DFT results

Q: What does rev-vdW-DF2//r2SCAN+rVV10 give for the reaction MoCl5 → MoCl4* + Cl* at a full inhibitor layer of ethanol (bound by EtOH → C2H5O* + ½ H2; 5.7 per nm²), less one molecule per cell, on bare Ru(0001) (1.57 nm² cell) (remark: not checked against measurements; the inhibitors move aside, over an unknown barrier)?
A: The reaction energy before product desorption, relative to the separated reactants is -3.62 eV.

Task: estimate the PBEsol ΔSCF on r2SCAN+rVV10 geometries result for a C atom (bonded to 2 H and 2 C; one of 2 alike) of intact adsorbed tricarbonyl(1,3-cyclohexadiene)ruthenium on clean RuAl(110) (adsorbate coverage of 1.00 per nm²) (remark: its lab check passed, but had no case like this; a charge-transfer final state, so the main line may lie higher).
Answer: C 1s XPS peak position on a Fermi-referenced binding-energy scale calibrated with one measured line 284.69 eV

Q: What does r2SCAN meta-GGA give for HfO2 in the tetragonal P42/nmc structure with Ni replacing 6.25% of the cations, charge-balanced by vacancies on 3.12% of the O sites (σ = 0, single SQS configuration, Hf30Ni2O62) (remark: the same calculation in r2SCAN+rVV10 missed its lab check; the tetragonal cell is distorted, and is tetragonal only on average)?
A: The energy referenced to the polar Pca21 structure is 14.9 meV per formula unit.

Task: estimate the LAK on r2SCAN geometries result for an In atom (neighbours O at 2.12, 2.13, 2.17 and 2.26 Å; nearest metal In at 3.16 Å; 2.06 Å from the defect) with the most spin in its sphere at an O vacancy (charge +1; the missing O was bonded to 2 In and 1 Zn; nearest metals In at 2.1 Å, In at 2.3 Å, Zn at 2.3 Å, In at 3.0 Å and In at 3.2 Å) in amorphous InGaZnO_x (In/Ga/Zn molar ratio 2/1/3) (remark: not checked against measurements; a learned potential made the glass; the isotropic part lacks core polarization; this form is never the stable one in HSE06).
Answer: ¹¹⁵In isotropic hyperfine coupling constant 3344 MHz, ¹¹⁵In hyperfine interaction along the principal axis of weakest coupling 3258 MHz, A_mid(¹¹⁵In) (hyperfine principal value of intermediate magnitude) 3260 MHz and ¹¹⁵In A-tensor principal value (largest by absolute value) 3514 MHz

Q: What does r2SCAN+rVV10 give for (cyclopentadienyl)tris(dimethylamido)hafnium adsorbed on amorphous SiO2 surface with 4.1 F atoms per nm² (1.45 nm² supercell) (remark: not checked against measurements; one patch of a glass that a learned potential made; the slab has a lower form)?
A: The non-dissociative adsorption energy (negative if bound) is -0.89 eV.

Q: What does HISS give for hydrogen interstitial defect in amorphous In-Ga-Zn oxide of metal composition In:Ga:Zn = 3:1:2 (168-atom supercell, sample 1) (remark: a learned potential made the glass; the activation energy is too high, to judge by measurements)?
A: The long-range migration barrier from the lowest-energy site, charge state +1 is 1.08 eV.

Q: What does transition-state theory on RPBE//r2SCAN+rVV10 give for the reaction O-W(NtBu)2(NMe2)* + H2O → O-W(NtBu)2(OH)* + HNMe2 (co-reactant's ligand exchange; following O-H* + W(NtBu)2(NMe2)2 → O-W(NtBu)2(NMe2)* + HNMe2; the grafted W is bonded to one O and one OH of the surface) on a-InGaZnO4 surface, OH coverage 6.9 nm⁻² (1.16 nm² surface cell) (remark: r2SCAN+rVV10 missed its lab check on barriers; a higher saddle may lie on the way; one patch of a glass that a learned potential made)?
A: The log₁₀ of the first-order rate constant for reaction from the adsorbed state, in s⁻¹, at 400 °C is 2.6.

Task: estimate the HSE06 on r2SCAN geometries result for Ge-site Si impurity at the 30-degree Shockley partial dislocation in Ge (Fd-3m) (Burgers vector 1/6⟨112⟩, line along ⟨110⟩, glide plane (111), core structure: glide set, with its core atoms paired along the line, one defect per 16.1 Å of line) (remark: not checked against measurements; an electronic state is unsure).
Answer: stable q (core site, EF − EV = Eg/2) 0.00 e and ground-state charge of the defect in bulk material away from the dislocation, EF at the middle of the band gap 0.00 e

Task: estimate the r2SCAN+rVV10 result for the reaction Ru(PhEt)(Et-chd·H)* + H2 → RuH(PhEt)(Et-chd·H)* + H* (with that H on an atom that held the fragment) on amorphous TiO2 with 4.1 OH per nm², carrying the product of O-H* + Ru(PhEt)(Et-chd) → O-Ru(PhEt)(Et-chd·H)* (1.46 nm² cell) (remark: a product has no bond to the surface, and might desorb; one patch of a glass that a learned potential made; other bonds change too; the precursor's own reaction is doubtful).
Answer: r(H–O) for the bond formed, product structure 0.99 Å and r(Ru–H) for the bond formed, product structure 1.60 Å

Task: estimate the PBE0-D3(BJ) result for the gas-phase reaction TiH(OMe)3 → Ti(OMe)2 + MeOH (remark: not checked against measurements).
Answer: enthalpy of reaction at 298 K 253.8 kJ mol⁻¹ and entropy change of the reaction at 298 K and 1 bar 164 J/(mol K)

Task: estimate the r2SCAN + T-matrix result for calcium at the silicon position in 4H-SiC (4H, Si(k) site, q = -2) (remark: not checked against measurements; the defect's scattering is probably a little low; a weak resonance can come from the cell's size).
Answer: resonance frequency for phonon scattering 5.0 THz

Q: What does rev-vdW-DF2 give for CCCC_ads → CCC_ads + C_ads on Ni2Si(100) (δ phase, Ni surface termination, Miller indices for b < a < c) (remark: this method missed its lab check)?
A: The activation barrier relative to the adsorbed reactant is 1.95 eV.

Q: What does PBE0-D3(BJ)//ωB97X-D3(BJ) give for the gas-phase ion-pair formation e⁻ + PH2(NHtBu) → PH(NHtBu)⁺ + H⁻ + e⁻ (remark: not checked against measurements)?
A: The thermodynamic energy threshold E_thr at 0 K is 9.18 eV.

Q: What does r2SCAN-D4//ωB97X-D3(BJ) give for the reaction WOF(g) + e⁻ → WF⁺(g) + O(g) + 2e⁻ (remark: not checked against measurements)?
A: The thermodynamic energy threshold E_thr at 0 K is 15.92 eV.

Q: What does RPBE//rev-vdW-DF2 give for the reaction CF3C(O)2CHC(CF3)O* → CHC(CF3)O* + CF3C(O)O* on Ir(111)?
A: The activation barrier relative to the adsorbed reactant is 0.11 eV.

Q: What does PBEsol (partly with r2SCAN force constants) + T-matrix and Boltzmann transport give for Zn on Si's site in diamond cubic Si (Fd-3m) (neutral, 2 unpaired electrons, 1e20 defects/cm³) (remark: the same calculation in r2SCAN missed its lab check; leaves out scattering by the defect's spin or reorientation; rough, as its electronic state depends on the k-points)?
A: The average phonon-defect scattering rate at 1 THz is 0.47 ns⁻¹, the average phonon-defect scattering rate at 1.5 THz is 3.0 ns⁻¹, the average phonon-defect scattering rate at 2 THz is 16 ns⁻¹, the average phonon-defect scattering rate at 3 THz is 190 ns⁻¹, the average phonon-defect scattering rate at 4 THz is 110 ns⁻¹ and the average phonon-defect scattering rate at 6 THz is 100 ns⁻¹.